Simulation summary

Compound & System & Theory & Remark & Length of the breaking C-C bond at the TS [Å] & Magnitude of the imaginary frequency at the transition state in the rigid-slab approximation [1/cm] & net Bader charge of the adsorbate at the transition state [e] & ZPVE correction to the forward barrier height [eV] \\
\hline
C$_{2}$H$_{4}$* splitting into 2 CH$_{2}$* on Si-terminated NiSi$_{2}$(111) precovered with 15.6 Si per nm² & surface cell area 1.15 nm² & rev-vdW-DF2 & the surface itself rearranges & 2.23 & 408 & -1.55 & -0.11 \\
CH$_{2}$CCH* dissociation into CH$_{2}$* and CHC* on the Hf/N-terminated HfN(100) surface & - & rev-vdW-DF2 & - & 2.18 & 259 & -1.67 & -0.09 \\
the reaction CH3CH* → CH3* + CH* on Al-terminated NiAl(100) & - & rev-vdW-DF2 & - & 2.09 & 589 & -1.80 & -0.12 \\
breakdown of CCHCHCHCO already adsorbed on iridium (100) into CHCHCHC* and CO* & - & rev-vdW-DF2 & - & 1.71 & 317 & -0.66 & -0.02 \\
reaction cyclo[CCCHCHCHCH]* → CCHCHCHCHC* on Si/Ti-terminated C54-TiSi2(131) (axes a < b < c) & - & rev-vdW-DF2 & a much lower path may exist & 2.00 & 301 & -2.17 & -0.14 \\
reaction CH$_{2}$CH* → CH$_{2}$* + CH* on Al-terminated D0₂₃-ZrAl$_{3}$(110) & - & rev-vdW-DF2 & - & 2.19 & 385 & -2.63 & -0.15 \\